Simulation summary

ZrSi2 in Cmcm, free-standing 0.84 nm thick (110) film, 14 atomic layers, both faces Si-terminated and cut 0.37 Å above the next Si layer, 300 K, current along [1-10] / RPBE on rescaled r2SCAN geometries (remark: not checked against measurements) / ballistic conductance per width 2.66 G₀/nm / ballistic conductance per cross-sectional area 0.245 ×10¹⁵ S/m² / ratio to the bulk's ballistic conductance per area 1.06 / ratio to the bulk's conductivity (at the same constant relaxation time) 0.567